DFT results

[r²SCAN on HSE06 geometries] bixbyite Y₂O₃, Fe dopant on an Y site, charge 0, spin 5/2, on the Y site with 6 O at a mean 2.28 Å, about S6 symmetry, nucleus: O with 1 Fe at 2.13 Å and 3 Y at 2.27 to 2.32 Å, 2.13 Å from the atom with the most spin, mean of 6 alike: quadrupole coupling eQVzz/h of ¹⁷O = -2.34 MHz, net spin on the atom (in its Voronoi cell) = 0.120 electrons